{"formula": "Na4OBrI", "sg": "No. 107", "xc": "DFT (PBEsol)", "Hill shear modulus [GPa]": 13.01, "Young's modulus (Voigt–Reuss–Hill average) [GPa]": 33.06, "elastic tensor component C11 [GPa]": 49.19, "elastic tensor component C12 [GPa]": 13.29, "elastic tensor component C13 [GPa]": 12.89}
{"formula": "calcium fluoride (CaF2)", "sg": "No. 225", "xc": "AFQMC", "bulk modulus B [GPa]": 84, "experiment": "bulk modulus = 86.4 GPa (fluorite, isotropic polycrystalline average)"}
{"formula": "Ge4SnSSe4", "sg": "R3m", "case": "+2.25% uniaxial strain along [1-100], other dimensions held", "xc": "r2SCAN meta-GGA", "lowest ω_opt(Γ) (< 0 if imaginary) [1/cm]": 31.26}
{"formula": "MnFeZn4", "sg": "No. 123", "xc": "HSE06 hybrid DFT", "elastic tensor component C13 [GPa]": 57.86, "elastic tensor component C33 [GPa]": 134.6, "elastic tensor component C44 [GPa]": 72.85, "highest spin moment of any atom [Bohr magnetons]": 4.223, "polycrystalline Poisson's ratio ν (Hill average)": 0.243, "v_L (polycrystal) [km s⁻¹]": 4.773}